TaTiSi4 in #13, (001) surface plane, 6.2 Å film by PET-OMAD-S (machine-learned potential) => specific surface energy 2.6 J/m²
InBi in P4/nmm, (100) surface, 9.7 Å film by PET-OMAD-S (machine-learned potential) => specific surface energy 0.4 J/m²
PdHfSi in #62, (001) surface plane, 11.3 Å film by DFT-PBE (remark: doubtful: it includes the strain energy of another functional's geometry) => specific surface energy 2.3 J/m²
PdPtFe2 in #47, (110) surface plane, 6.5 Å film by EAM (force field) => specific surface energy 2.0 J/m²
cubic vanadium carbide, (001) surface plane, 22.6 Å film by r²SCAN+rVV10 (remark: doubtful: it includes the strain energy of another functional's geometry) => specific surface energy 1.7 J/m² [expt.: VC (Fm-3m): mean surface energy = 1.35 J/m²]
wurtzite cadmium telluride, (11-20) surface plane, 13.8 Å film by DFT-PBEsol => specific surface energy 0.2 J/m²
orthorhombic magnesium silicon nitride, (010) surface plane, 6.5 Å film by PET-OMAD-S (machine-learned potential) => specific surface energy 2.1 J/m²
orthorhombic zinc germanium nitride in #33, (100) surface plane, 5.5 Å film by PBE+D3(BJ) (remark: doubtful: it includes the strain energy of another functional's geometry) => specific surface energy 1.7 J/m²
tantalum digermanide (TaGe2) in #180, (0001) surface plane, 11.3 Å film by optB88-vdW (remark: doubtful: it includes the strain energy of another functional's geometry) => specific surface energy 1.7 J/m²
NaCl-type gadolinium monosulfide, (110) surface plane, 3.9 Å film by DFT-PBEsol (remark: not the ground state) => specific surface energy 1.2 J/m²
Hg2ZnS2Se in #156, (11-20) surface plane, 4.2 Å film by PET-OMat-S (machine-learned potential) => specific surface energy 0.1 J/m²
TaCu in R-3m, (11-20) surface, 5.6 Å film by ADP (force field) => specific surface energy 2.2 J/m²
hcp palladium in #194, (10-10) surface plane, 4.7 Å film by PW91 (remark: doubtful: it includes the strain energy of another functional's geometry) => specific surface energy 1.3 J/m² [expt.: Pd (fcc, Fm-3m): mean surface energy = 2.1 J/m²]
CuAgO in #95, (100) surface plane, 4.4 Å film by DFT-PBEsol => specific surface energy 0.7 J/m²
MoSiC2 in #186, (11-20) surface plane, 7.8 Å film by rev-vdW-DF2 (remark: doubtful: it includes the strain energy of another functional's geometry) => specific surface energy 2.1 J/m²
hexagonal diplatinum silicide, (10-10) surface plane, 11.2 Å film by DFT-PBEsol => specific surface energy 1.7 J/m²
HfBaN2 in #160, (11-20) surface plane, 9.1 Å film by DFT-PBE (remark: doubtful: it includes the strain energy of another functional's geometry) => specific surface energy 0.6 J/m²
AlMo3 in #71, (010) surface plane, 6.6 Å film by DFT-PBEsol => specific surface energy 2.7 J/m²
NiAs-type nickel bismuthide, (10-10) surface plane, 14.2 Å film by DFT (LDA) (remark: doubtful: it includes the strain energy of another functional's geometry) => specific surface energy 1.1 J/m²
ZrTiSi2 in Pmn21, (100) surface, 3.7 Å film by DFT-PBEsol (remark: doubtful: it includes the strain energy of another functional's geometry) => specific surface energy 2.1 J/m²
ilmenite NiTiO3 in R-3, (0001) surface, 13.8 Å film by PET-OMat-S (machine-learned potential) => specific surface energy 1.8 J/m²
Ta6C5Si in C2/m, (100) surface, 14.6 Å film by PET-OMAD-S (machine-learned potential) => specific surface energy 3.5 J/m²
Si2CGe in #31, (100) surface plane, 12.4 Å film by DFT (r2SCAN) (remark: doubtful: it includes the strain energy of another functional's geometry) => specific surface energy 1.4 J/m²
zinc-blende GaN in F-43m, (110) surface, 9.7 Å film by Tersoff (force field) => specific surface energy 2.0 J/m²
Ni2GeSi in P21/m, (010) surface, 3.4 Å film by DFT-PBE => specific surface energy 1.4 J/m²
Al4WTi in #38, (010) surface plane, 3.9 Å film by r²SCAN+SOC (remark: doubtful: it includes the strain energy of another functional's geometry) => specific surface energy 1.9 J/m²
CuCo in #12, (100) surface plane, 8.2 Å film by PET-OMat-S (machine-learned potential) => specific surface energy 1.6 J/m²
calcium carbide (CaC2) in #139, (001) surface plane, 12.7 Å film by DFT (LDA) (remark: doubtful: it includes the strain energy of another functional's geometry) => specific surface energy 0.9 J/m²
Cu3AgO2 in #166, (0001) surface plane, 12.5 Å film by DFT-PBE => specific surface energy 0.2 J/m²
hexagonal close-packed ruthenium, (10-10) surface plane, 9.4 Å film by DFT-PBE => specific surface energy 3.0 J/m²
ZrHfN2 in #187, (11-20) surface plane, 6.3 Å film by DFT-PBEsol => specific surface energy 2.8 J/m²
D022 vanadium trialuminide in #139, (100) surface plane, 5.7 Å film by DFT (r2SCAN) (remark: doubtful: it includes the strain energy of another functional's geometry) => specific surface energy 2.0 J/m²